First-principles data

compound, symmetry, system, functional, remark, result, experimental value
Al4 Ni1 Pt1, Cmmm, -, DFT (PBEsol), -, lowest ω_opt(Γ) (< 0 if imaginary) 90.34 1/cm, -
Ga3 In4 Sb7, R3m, -, r2SCAN meta-GGA, -, "lowest ω_opt(Γ) (< 0 if imaginary) 22.19 1/cm; average κL at 300 K 10.63 W m-1 K-1; κ_lat ⊥ c at 300 K 11.60 W m-1 K-1; κL,c(300 K) 8.669 W m-1 K-1; isotopically pure lattice thermal conductivity κ_pure at 300 K, averaged over x, y and z 10.72 W m-1 K-1", -
Ni1 Pt1 Sn2, P-3m1, on the lattice of NiPtBi2, r2SCAN meta-GGA, -, lowest ω_opt(Γ) (< 0 if imaginary) 79.44 1/cm, -
Ga1 Ge3 Ti2, Amm2, +1.6% biaxial strain in the (001) plane, DFT (PBEsol), -, lowest ω_opt(Γ) (< 0 if imaginary) 99.64 1/cm, -
ordered In₀.₇₅Al₀.₂₅P₀.₆₂₅As₀.₃₇₅, Cm, -, r2SCAN meta-GGA, -, lowest ω_opt(Γ) (< 0 if imaginary) 47.85 1/cm, -
HfSn2S2Se4, P3m1, -, rVV10, -, lowest ω_opt(Γ) (< 0 if imaginary) 18.10 1/cm, -
ordered Mg₀.₇₅Zn₀.₂₅O, C2/m, -, r2SCAN meta-GGA, -, "lowest ω_opt(Γ) (< 0 if imaginary) 156.3 1/cm; average κL at 300 K 14.77 W m-1 K-1; isotopically pure lattice thermal conductivity κ_pure at 300 K, averaged over x, y and z 15.37 W m-1 K-1", -
epsilon-Ti₂N, P4₂/mnm, -, SevenNet-0 (machine-learned potential), -, lowest ω_opt(Γ) (< 0 if imaginary) 102.0 1/cm, -
C4 Nb1 Zr3, Pmmm, -, DFT (PBEsol), -, lowest ω_opt(Γ) (< 0 if imaginary) 153.5 1/cm; EPC constant λ 0.452; electronic MFP λe (T = 300 K) 7.518 nm, -
Fr1 Li1 Mg1 Se1 Te1, C222₁, -, PET-MAD-S 1.6+D3(BJ) (machine-learned potential), -, lowest ω_opt(Γ) (< 0 if imaginary) 38.19 1/cm, -
Ag3 Zn4, I4/mmm, -, PET-OMat-S (machine-learned potential), -, lowest ω_opt(Γ) (< 0 if imaginary) 46.61 1/cm, -
KTlTeSe4, Cm, +0.8% biaxial strain in the (001) plane, DFT (PBEsol), -, lowest ω_opt(Γ) (< 0 if imaginary) 34.32 1/cm, -
chalcopyrite AgGaSe2, I-42d, -, r2SCAN meta-GGA, -, "lowest ω_opt(Γ) (< 0 if imaginary) 24.83 1/cm; average κL at 300 K 0.989 W m-1 K-1; κ_lat ⊥ c at 300 K 1.024 W m-1 K-1; κL,c(300 K) 0.918 W m-1 K-1; isotopically pure lattice thermal conductivity κ_pure at 300 K, averaged over x, y and z 0.995 W m-1 K-1", "thermal conductivity 0.011 W/(cm K) (chalcopyrite, single crystal), thermal conductivity 1.1 W/(m K) (single crystal, in the basal plane), thermal conductivity 1 W/(m K) (single crystal, along c)"
ordered In₀.₂₅Al₀.₇₅As₀.₅Sb₀.₅, R3m, -1.5% biaxial strain in the (0001) plane, HSE06 hybrid DFT, -, lowest ω_opt(Γ) (< 0 if imaginary) 42.48 1/cm, -
Ba1 F5 Sc1, P4/mmm, -, r2SCAN meta-GGA, -, "lowest ω_opt(Γ) (< 0 if imaginary) 98.28 1/cm; relative permittivity εr (electronic contribution, averaged over directions) 2.748; long-wavelength index of refraction (isotropic average) 1.658; birefringence (ne − no) -0.046", -
Sc5AlN6, Pmmm, -, PET-OMAD-S (machine-learned potential), -, lowest ω_opt(Γ) (< 0 if imaginary) 85.12 1/cm, -
Fe1 Na1 S3, R-3, -, PET-MAD-S 1.6 (machine-learned potential), doubtful: it relaxed to a cell whose proportions differ from the given one's by over 8%, lowest ω_opt(Γ) (< 0 if imaginary) 52.11 1/cm, -
Al2Te5, Cmc21, +2% biaxial strain in the (001) plane, HSE06+D3, -, lowest ω_opt(Γ) (< 0 if imaginary) -29.81 1/cm, -
Ag1 In1 Ir1 Zr1, F-43m, on the lattice of ZrIrCuIn, r2SCAN meta-GGA, -, lowest ω_opt(Γ) (< 0 if imaginary) 101.0 1/cm, -
L12 Ni3Fe, Pm-3m, -, HSE06 hybrid DFT, -, lowest ω_opt(Γ) (< 0 if imaginary) 213.0 1/cm, -
CdBe2S2Se, Imm2, "+1.6% uniaxial strain along [100], other dimensions held", r2SCAN meta-GGA, -, "lowest ω_opt(Γ) (< 0 if imaginary) 87.55 1/cm; relative permittivity εr (electronic contribution, averaged over directions) 5.535; long-wavelength index of refraction (isotropic average) 2.353", -
CaCd2O3, P-3m1, -, DFT (PBEsol), -, "lowest ω_opt(Γ) (< 0 if imaginary) 91.19 1/cm; average κL at 300 K 5.876 W m-1 K-1; κ_lat ⊥ c at 300 K 6.365 W m-1 K-1; κL,c(300 K) 4.898 W m-1 K-1; isotopically pure lattice thermal conductivity κ_pure at 300 K, averaged over x, y and z 5.943 W m-1 K-1", -
Cd4ZnTe5, R3m, -, r2SCAN meta-GGA, -, lowest ω_opt(Γ) (< 0 if imaginary) 21.72 1/cm, -
TiTaCu, P4/nmm, -, PET-OMat-S (machine-learned potential), -, lowest ω_opt(Γ) (< 0 if imaginary) 94.30 1/cm, -